Calculated properties

Compound & Symmetry & Case & Method & Remark & Result \\
\hline
P42/nmc tetragonal ZrO$_2$, Mg on 3.12% of cation sites, compensating O vacancies on 1.56% of O sites & - & on a (001) polar-phase template at -2% epitaxial strain, in its own energetically favored orientation, one Zr$_{31}$MgO$_{63}$ quasirandom configuration & GGA-PBEsol & the same calculation in r2SCAN+rVV10 missed its lab check & relative energy with respect to the ferroelectric Pca2_1 film 4.7 meV per formula unit \\
amorphous InGaZnO$_4$ with a low mass density of 4.75 g cm⁻³ & - & O atom (bonded to 1 Ga and 2 Zn; 2.73 Å from the defect) at interstitial H (charge -1; as H on metal; nearest metals Ga at 1.6 Å, In at 2.3 Å, Zn at 2.7 Å, Ga at 3.0 Å and Ga at 3.0 Å) & r²SCAN & such values missed their lab check; a learned potential made the glass; usually not the lowest form at this charge; includes a lasting rearrangement of the glass & ¹⁷O C_Q 4.07 MHz; asymmetry η$_Q$ of the quadrupole coupling tensor 0.23 \\
a-Al$_2$O$_3$ & - & reaction Al-O + HF → Al-F + H-O of one molecule with one Al-O bond, for one representative 1.79 Å Al–O bond, attacked Al coordinated by 4 O, leaving O by 3 Al, at 125° and 134° to the breaking bond & r2SCAN+rVV10 & this method missed its lab check on reaction energies; a learned potential made the glass; other bonds change too; the search is unsure in glasses with a metal; the molecule falls apart with no barrier; the attacked bond doesn't fully break & Gibbs free energy of reaction at 25 °C with each gas at 1 bar -0.47 eV; Gibbs free energy of reaction at 400 °C with each gas at 1 bar 0.14 eV; Gibbs free energy of reaction at 900 °C with each gas at 1 bar 0.93 eV \\
amorphous mixed oxide of indium, gallium and zinc in the atomic proportions 1:1:2 & - & O atom (bonded to 4 Zn; 3.98 Å from the defect) at an O vacancy holding two H (charge +2; as one H on metal and a hydroxyl; the missing O was bonded to 2 In and 2 Zn; nearest metals In at 2.0 Å, Zn at 2.5 Å, In at 2.8 Å, Zn at 3.1 Å and Zn at 3.5 Å) & LAK on r2SCAN geometries & such values missed their lab check; a learned potential made the glass & ¹⁷O C_Q 1.80 MHz \\
amorphous Si3N4 with 4.3 NH2 and 4.3 NH per nm² & - & etch step (*N)3Si(OH) + H2O(g) → (*N)2Si(OH)2 + *NH (H2O breaking the Si-N back bond, with a neighbouring group of the surface as the proton's relay), at the Si that starts bonded to O at 1.65, N at 1.74, N at 1.75 and N at 1.77 Å, whose 1.75 Å bond breaks, 1.16 nm² cell & HSE06-D3(BJ)//r2SCAN+rVV10 & its edge-sharing tetrahedra may be unusually reactive; one patch of a glass that a learned potential made; one site of one small amorphous model; the surface is metastable, as it has a lower form & calculated thin-slab band gap including surface states with the products adsorbed 4.52 eV \\
gaseous CoCl2(OH2) & - & name: aquadichlorocobalt & binary-encounter-Bethe (BEB) theory on Hartree-Fock orbitals with an ωB97M-V threshold & not checked against measurements; Hartree-Fock's electronic state may differ from DFT's & total electron impact ionisation cross-section at 12 eV 0.417 Å²; total electron impact ionisation cross-section at 15 eV 2.04 Å²; total electron impact ionisation cross-section at 20 eV 4.58 Å²; total electron impact ionisation cross-section at 30 eV 8.06 Å²; total electron impact ionisation cross-section at 50 eV 11.0 Å²; total electron impact ionisation cross-section at 70 eV 11.7 Å² \\
B1 magnesia & - & magnesium–oxygen divacancy (VMg–VO), charge -2, atom: Mg with 5 O at 2.13 Å, 2.1 Å from the defect & PBEsol ΔSCF on r2SCAN geometries & such values missed their lab check, which had only other elements; the frozen core may make Mg's shifts 10 to 20% too large & Mg 2p core-level binding energy shift from the defect-free crystal -1.17 eV \\
gaseous TeO2(OH)2 & - & name: dihydroxodioxotellurium & ωB97M-V//ωB97X-D3(BJ) & - & O 2p character of the excess-electron orbital in the relaxed anion 59 %; Te 5s character of the excess-electron orbital in the relaxed anion 18 %; Te 5p character of the excess-electron orbital in the relaxed anion 16 %; fraction of the relaxed anion's excess-electron orbital outside the occupied free-atom shells 5 %; rms radius of the anion orbital holding the extra electron after geometry relaxation 1.9 Å \\
diamond cubic silicon & - & Er at a substitutional site (ErSi), q = -1, Er relaxed off-site, no electron–phonon scattering, defect density 1e20 cm⁻³ & HSE06 (partly with r2SCAN force constants) + T-matrix and Boltzmann transport & the same calculation in r2SCAN missed its lab check on dopants that give free carriers; from a small supercell, whose images affect the defect strongly; rough, as an atom is too loosely held to be harmonic & κ$_{lat}$ at 300 K with the defects modeled as pure mass disorder 66.3 W/(m K); κ$_{lat}$ at 300 K with the defect modeled as a pure force-constant perturbation 57.2 W/(m K) \\
4H-SiC(0001), with one OH on each top Si atom & - & O atom (bonded to C and Hf; accepting an H bond from O; one of 4 alike) of intact adsorbed Hf(OMe)4, coverage 1.02 per nm² & r2SCAN+rVV10 & an idealized termination & bond length d(O-C) 1.42 Å; bond length d(O-Hf) 2.04 Å; acceptor···H separation in the H bond accepted from O–H 1.56 Å; vertical distance above the highest heavy atom of the adsorbate-free surface 1.9 Å \\
Au6/Rh(111) & - & prior to any reaction with the substrate & r2SCAN+rVV10 & this method missed its lab check; a larger cell may hold a lower, longer shape; the slab's magnetism may be an artefact & energy of the heaped or upright form less the flat-lying form 0.63 eV \\
low-k organosilicate glass (SiCOH) with a 1:3 CH3:Si ratio (Si$_{30}$C$_{10}$O$_{55}$H$_{30}$ supercell) & - & reaction Si-O + H2 → Si-H + H-O of one molecule with one Si-O bond, lowest among the bonds of this kind examined & PBE0-D3(BJ) on r2SCAN+rVV10 geometries & barely checked against measurements; the glass is a bond-switching model; probably about 0.2 eV too low, to judge by coupled cluster on molecules & reaction barrier measured from the free molecule and the empty glass 2.05 eV \\
gaseous OsS3⁺ & - & doublet, cation of: osmium trisulfide & ωB97X-D3(BJ) & - & zero-point energy 0.141 eV \\
amorphous mixed oxide of indium, gallium and zinc in the atomic proportions 3:2:1 & - & hydroxyl's H at interstitial H (charge -1; with two electrons trapped on metals) & LAK on r2SCAN geometries & such values missed their lab check, which had only other elements; a learned potential made the glass; some sites may ionize in a larger cell; some sites include a lasting rearrangement of the glass; most sites are probably less stable than at charge +1 & mean magnitude of the ²H quadrupolar coupling constant C_Q over 8 sites 0.238 MHz; magnitude of the ²H NQCC C_Q, lowest of 8 sites 0.133 MHz; ²H quadrupole coupling e²qQ/h (C_Q), largest magnitude among 8 sites 0.278 MHz; SD (1σ) of abs(C_Q) for ²H over 8 sites 0.051 MHz \\
organosilicate glass (SiCOH) with one methyl group to each Si (modelled as Si22C22O33H66) & - & reaction Si-CH3 + HF → Si-F + CH4 of one molecule with one Si-CH3 bond, at one 1.84 Å bond picked as typical, with the attacked Si bonded to 3 O and 1 C, and the leaving C to 3 H and 1 Si at angles of 110°, 111° and 112° to the bond & r2SCAN+rVV10 & not checked against measurements; the glass is a bond-switching model & initial-state energy (molecule next to the bond) referenced to the free gas and the bare glass -0.52 eV \\
wurtzite AlN & P63mc & vacancy of N next to interstitial H, charge 0, Cs symmetry, atom: the defect's H, with 2 Al as neighbours & r²SCAN & - & maximum eigenvalue of the atom's 3×3 on-site Hessian block (all other atoms frozen) 17.8 eV/Å²; self-force constant along the middle principal axis with the rest of the lattice frozen 4.40 eV/Å²; smallest eigenvalue of the on-site force-constant matrix with all other atoms held fixed 3.74 eV/Å²; H − D isotopic difference in harmonic zero-point vibrational energy (ZPVE) 77 meV \\
SrAg$_2$Si$_2$ & I4/mmm & - & r2SCAN + SOC + Boltzmann transport & the same calculation in r2SCAN missed its lab check & electron-phonon resistivity at 373 K along [100] 15.6 μΩ-cm; electrical resistivity due to phonon scattering at 373 K, current along c 9.96 μΩ-cm; phonon-limited electrical resistivity at 373 K, averaged over directions 13.1 μΩ-cm \\
isolated neutral Ge–Bi atom pair & - & lowest state found, classical two-body scattering using the repulsive portion of V(R), COM collision energy & scalar-relativistic MP2 & not checked against measurements & diffusion cross section at 100 eV 4.97 Å²; diffusion cross section at 300 eV 3.24 Å² \\
H-covered 4H-SiC(000-1) & - & neutral O atom on C's site, 0.98 nm² cell & r2SCAN+rVV10 & a state is metallic, and so sensitive to the k-mesh & Hirshfeld charge of the O atom (in the top atomic layer, without that site's H) -0.22 e \\
amorphous HfO2 with 6.7 OH per nm² & - & reaction [C4H9S]* + MoCl5 → Cl* + [C4H9S]MoCl4 at a full inhibitor layer of butanethiol (bound by BuSH + OH* → C4H9S* + H2O; 3.3 per nm²), less one molecule per cell,, 1.19 nm² cell, gas at 10 Pa & transition-state theory on rev-vdW-DF2//r2SCAN+rVV10 & not checked against measurements; from a constrained structure, not a true saddle; in the adsorbed product the ligand only bridges to the surface; one patch of a glass that a learned potential made; the products lie above the transition state; with estimated vibrations & log10 of the net turnover frequency in s⁻¹ at 250 °C, neglecting competing reactions 4.1; log10 of the net turnover frequency in s⁻¹ at 400 °C, neglecting competing reactions 4.0; log10 of the net turnover frequency in s⁻¹ at 550 °C, neglecting competing reactions 3.5 \\
H adatom on Ru(0001) already carrying 11.8 F atoms/nm² & - & supercell area of 1.02 nm² & rev-vdW-DF2 & - & shortest H–Ru bond length between adsorbate and surface 1.86 Å \\
amorphous mixed oxide of indium, gallium and zinc in the atomic proportions 4:2:3 & - & O atom (neighbours Ga at 1.86 Å (which has 4 O), Ga at 1.88 Å (5 O), Zn at 2.04 Å (5 O), Ga at 2.31 Å (5 O)), pristine, quenched model 6 & r²SCAN & not checked against measurements; a learned potential made the glass & initial-state O 1s core-level shift (CLS) from the mean O binding energy in the defect-free film 0.23 eV \\
monoclinic (P21/c) HfO2 with Pb on 6.25% of the cation sites and compensating vacancies on 3.12% of the O sites & - & stress-free, one quasi-random Hf30Pb2O62 cell & r2SCAN+rVV10 & not checked against measurements & energy difference from the polar Pca2_1 phase, E − E(Pca2_1) -8.3 meV per formula unit \\
the gas-phase reaction YCl2(NH2) → YCl2 + NH2 & - & - & a collision-limit estimate on ωB97M-V//PBE0-D3(BJ) & not checked against measurements & log10 of an upper bound on the high-pressure rate constant in s⁻¹ at 200 °C -29.3; log10 of an upper bound on the high-pressure rate constant in s⁻¹ at 300 °C -21.1; log10 of an upper bound on the high-pressure rate constant in s⁻¹ at 400 °C -15.3 \\
NH$_2$ on O-precovered Ir(111) (7.8 O/nm²) & - & supercell area of 1.03 nm² & rev-vdW-DF2 & - & shortest N–Ir bond length between adsorbate and surface 2.09 Å; r$_{max}$(N–H), adsorbate-internal bonds 1.03 Å \\
wurtzite zinc(II) oxide & - & Mg-Li pair (Mg$_{Zn}$–Li$_{i}$), net charge +1 e & r²SCAN & such values missed their lab check, which had only other elements & Zn 2p initial-state CLS (binding-energy scale, perfect-crystal reference) of one atom at a distance of 2.0 Å from the defect centre 0.83 eV; initial-state Zn 2p core-level binding-energy shift relative to the perfect crystal, averaged over 2 atoms 2.1 Å from the defect center 0.74 eV; initial-state Zn 2p ΔBE referenced to the defect-free host (1 atom, distance to defect center 3.9 Å, algebraic minimum over 2 nonequivalent sites at that distance) 0.69 eV; mean Zn 2p BE shift vs. defect-free bulk in the initial-state approximation (2 atoms 3.9 Å from the defect centre, higher-valued of 2 groups at this distance) 0.78 eV \\
layered hexagonal (held flat) Al0.67Sc0.33N with La on 16.7% of the cation sites & - & stress-free, one quasi-random Al24Sc16La8N48 cell & LDA & not checked against measurements & energy difference from the wurtzite phase, E − E$_{wurtzite}$ 112.3 meV per formula unit \\
copper(II) oxide & P4$_2$/mmc & - & optB88-vdW//rev-vdW-DF2 & not checked against measurements; open d shells are described poorly without a U & Δ$_f$G at T = 200 °C, harmonic, referenced to Cu(s) + O$_2$(g) at p(O$_2$) = 1 bar -0.530 eV atom⁻¹; Δ$_f$G at T = 300 °C, harmonic, referenced to Cu(s) + O$_2$(g) at p(O$_2$) = 1 bar -0.485 eV atom⁻¹; Δ$_f$G at T = 400 °C, harmonic, referenced to Cu(s) + O$_2$(g) at p(O$_2$) = 1 bar -0.441 eV atom⁻¹ \\
γ-InSe & R3m & interstitial Al & HSE06 + a hydrogenic model with r2SCAN's band mass & a lower state may be missing; the guest may have taken a host atom's site; this method missed its lab check & trap level E$_t$ − E$_v$ (+1/0) 1.14 eV; trap depth E$_c$ − E$_t$ (+1/0) 0.02 eV \\
wurtzite Al0.75Sc0.25N with Ca on 4.17% of the cation sites and Zr on 4.17% of the cation sites & - & stress-free, one quasi-random Al32Sc12Zr2Ca2N48 cell, single domain & r²SCAN & not checked against measurements & e$_{33}$ 2.23 C/m2; e$_{31}$ -0.69 C/m2; e$_{15}$ -0.29 C/m2; piezoelectric stress constant e$_{31}$,f of a clamped thin film -1.92 C/m2 \\
gaseous OCFCO & - & - & ωB97M-V//ωB97X-D3(BJ) & not checked against measurements & adiabatic electron affinity (optimised anion fragmented but still loosely held together) 2.45 eV \\
LaPt2B2C & I4/mmm & r2SCAN structure & HSE06 + Boltzmann transport with a constant mean free path & the same calculation in r2SCAN missed its lab check & n$_H$(295 K) from the magnitude of the mean Hall coefficient 2.63 ×10²² cm⁻³; Hall-effect mobility at 295 K per nm of carrier mean free path 1.82 cm2/V·s \\